Computed values

Compound & Case & Functional & Remark & Result \\
\hline
[Hf(C2O4)(H2O)6]²⁺ dissolved in water & square antiprismatic, singlet, ligand bound by 2 carboxyl O; ligand, in any protonation state: oxalate & B3LYP-D4/C-PCM with no outer waters & - & largest harmonic vibrational wave number ν̃ 3812 cm-1 \\
−3.0% biaxially strained Si(001)-2×1 with H termination & neutral Sn atom on Si's site, 2.22 nm² surface cell & r²SCAN+rVV10 & its k-points omit Γ, so the gap may be too wide & highest occupied level of the slab (with Sn in the fourth atomic layer (between the dimer rows), relative to vacuum) -4.87 eV; lowest unoccupied level of the slab (with Sn in the fourth atomic layer (between the dimer rows), relative to vacuum) -3.74 eV; highest occupied level of the slab (with Sn in the fourth atomic layer (under a dimer row), relative to vacuum) -4.88 eV; lowest unoccupied level of the slab (with Sn in the fourth atomic layer (under a dimer row), relative to vacuum) -3.76 eV \\
cyclo[CCHCH2CHCHCHCHCH] adsorbed on Si-terminated IrSi(011) (axes b < a < c) & - & rev-vdW-DF2 & - & shortest C-Ir distance (adsorbate C, surface Ir) 2.07 Å; shortest C-Si distance (adsorbate C, surface Si) 1.92 Å; largest C-C bond length inside the adsorbate 1.58 Å \\
Zn-doped GaN (P63mc, 2.78% of Ga sites substituted, 1.2×10²¹ cm⁻³) & neutral dopants arranged periodically, fixed undoped r2SCAN cell, without spin-orbit interaction & LAK on r²SCAN geometries & the same calculation in HSE06 missed its lab check & calculated energy gap change due to doping, between the band edges of host character -0.090 eV \\
bare TiN(100) & bis(ethylcyclopentadienyl)ruthenium adsorbed on a full inhibitor layer of HCOOH (bound by HCOOH → CHO2* + ½ H2; 5.6 per nm²), 1.78 nm² cell & optB88-vdW//r²SCAN+rVV10 & not checked against measurements & ΔE_ads for the molecularly adsorbed state (negative = stable) -1.01 eV \\
indium zinc oxide (amorphous, 1 In per 2 Zn) & In atom (neighbours O at 2.08, 2.12, 2.18 and 2.27 Å; nearest metal Zn at 2.93 Å; 2.02 Å from the defect) with the most spin in its sphere at an O vacancy (charge +1; the missing O was bonded to 1 In and 2 Zn; nearest metals Zn at 1.9 Å, In at 2.0 Å, Zn at 2.9 Å, Zn at 3.3 Å and Zn at 3.4 Å) & HSE06 on r²SCAN geometries & not checked against measurements; a learned potential made the glass; it may ionize in a larger cell; this method's Ga and In couplings were 30 to 70% too small in two measured radicals; the isotropic part lacks core polarization; this form is never the stable one in HSE06 & isotropic hyperfine constant A_iso of ¹¹⁵In 2792 MHz; A_min(¹¹⁵In) (hyperfine principal value of smallest magnitude) 2730 MHz; middle eigenvalue of the In-115 hyperfine matrix (ordered by magnitude) 2735 MHz; ¹¹⁵In hyperfine interaction along the principal axis of strongest coupling 2909 MHz \\
aq. HO2⁻ oxidation of Si(SiH3)F2-SiH3 (Si-Si bond, Si cluster model) & 1 M etchant, +3 explicit H2O, multi-step oxidation & ωB97M-V/SMD//B3LYP-D4 & this method missed its lab check & gas-phase electronic contribution to the activation free energy at 25 °C 33.0 kJ/mol; continuum solvation contribution to ΔG‡ at 25 °C 3.5 kJ/mol; ZPE contribution to ΔG‡ at 25 °C -5.9 kJ/mol; finite-temperature enthalpy correction to the Gibbs free energy barrier (without ZPVE) at 25 °C 0.3 kJ/mol; entropic contribution (−TΔS‡) to the Gibbs free energy of activation at 25 °C -0.8 kJ/mol \\
InGaZnO4 quenched into the amorphous state at 270 K ps⁻¹ & O atom (bonded to 1 In, 1 Ga and 1 Zn; 2.77 Å from the defect) at interstitial H (charge -1; as H on metal; nearest metals Zn at 1.6 Å, In at 1.8 Å, Ga at 2.5 Å, Zn at 3.0 Å and In at 3.2 Å) & LAK on r²SCAN geometries & such values missed their lab check; a learned potential made the glass; usually not the lowest form at this charge & C_Q(¹⁷O) -4.69 MHz \\